DFT results

K₄Sn₂Sb₂BrCl [R3m], temperature: 600, bands: hse06, carriers: electrons, doping: 19
functional: strained cells' levels (r2SCAN, without spin-orbit coupling)
CBM deformation potential E_def: 4.7 eV

Cr2PN3 [Cmc21]
functional: HSE06
theoretical band gap: 2.1 eV

FeNi2 [I4/mmm]
functional: r2SCAN
volume: 11 Å^3/atom

Li₃Hf₂Zr₂Ni₄In₃Pb [Cm], temperature: 300, bands: hse06, carriers: electrons, doping: 19
functional: phonons at Γ and the response to a field (r2SCAN)
AMSET input static dielectric constant ε_0: 30.2
effective phonon energy for polar optical scattering: 28 meV

GeSi₈As₇ [P2/m]
functional: r2SCAN
net magnetic moment μ: 0.0 μB/atom

LiAlCr₄O₈ [F4̄3m]
functional: r2SCAN+U
net magnetic moment μ: 0.0 μB/atom

tetragonal inverse spinel Mg₂SnO₄, carriers: electrons
functional: HSE06
effective mass m* of electrons along the axis of smallest mass from the HSE06 hybrid functional: 0.35 m₀
m_e* (HSE06, heaviest direction): 0.36 m₀
HSE06 electron DOS mass: 0.35 m₀
assured HSE06 electron DOS effective mass: 0.35 m₀
n-type Fermi surface complexity factor N_v*K* from HSE06: 1
assured Fermi surface complexity factor for electrons from HSE06: 1

Cd₂In₆Sn₂AsP₉(012) surface [P1]
functional: r2SCAN+rVV10
surface formation energy: 0.8 J/m²

HfTi2O6 [I41/amd]
functional: HSE06
theoretical smallest valence-to-conduction band separation at the same k-point: 3.83 eV

Be₂SiC₂ [P6₃mc]
functional: r2SCAN with the gap of HSE06, with independent particles
largest principal refractive index in the long-wavelength limit: 2.97
E_0 (Wemple-DiDomenico model): 6.0 eV

SrPt2As2 [I4/mmm]
functional: r2SCAN
net magnetic moment μ: 0.0 μB/atom

NaSmW2O8 [I-4]
functional: r2SCAN+rVV10
remark: 4f moments left out
net magnetic moment μ: 0.0 μB/atom